Computed values

crystal; symmetry; system; functional; remark; result
Cu₂NaPS₂Se₂; #42; -; GGA-PBEsol; -; electron band mass 0.20 m_e
Ag₂CdS₄Sn; #6; uniaxially strained by +3% along [100]; HSE12s; -; calculated smallest direct gap 0.551 eV
CdCuOS; P4/nmm; +1.5% biaxial strain in the (100) plane; r²SCAN; without LO-TO splitting; ω_max(Γ) 603 cm-1
BaFeLa₂; #160; -; HSE; -; frequency of the lowest Γ-point optical mode (negative values denote imaginary frequencies) -64.68 cm-1
C₂CaMgN₄; #10; -; r²SCAN; -; "highest Γ-point phonon frequency of the simulation cell 2138 cm-1; formation energy referenced to the R3̄m phases of MgCN₂ and CaCN₂ 29.92 meV/atom"
ordered Mg₀.₅Zn₀.₅TlF₃; #225; -; DFT-LDA; -; cell volume per atom 13.0 Å3/atom
C₂Cu₂N₂OS; #6; -; rVV10; -; electron band mass 0.92 m_e
PdTe; #160; -; r2SCAN+SOC; -; average DOS within approximately ±0.2 eV of the Fermi level 0.434 states/eV per atom
RbK2Cu3As2; R-3m; -; DFT-LDA; -; "hole effective mass (harmonic mean over directions) 0.597 m_e; polycrystalline shear modulus in the Voigt-Reuss-Hill approximation 16.47 GPa; Hill Young's modulus E_H 42.31 GPa; second-order elastic constant C11 53.43 GPa; second-order elastic constant C12 18.57 GPa; second-order elastic constant C13 23.37 GPa"
MgNiSc₂; #123; -; GGA-PBEsol; -; "cell length a 3.195 Å; lattice parameter c 7.457 Å; mass per unit volume 3.772 g/cc; average nearest-neighbor distance ⟨d_NN⟩ 2.822 Å"
Rh₅Ti; #65; -; r2SCAN-L; -; calculated band gap 0.00 eV
ordered BaScAgTe₂.₅Se₀.₅; #38; -; GGA-PBEsol; -; "polycrystalline longitudinal sound velocity 3.498 km s⁻¹; transverse sound velocity v_t of the polycrystalline aggregate 1.964 km s⁻¹; Debye temperature from elastic wave velocities 213.4 K"